Q: What does r2SCAN give for the (101) Ta$_5$Ga$_3$ surface [I4/mcm, #140]?
A: The adsorption energy of H by r2SCAN is -1.238 eV.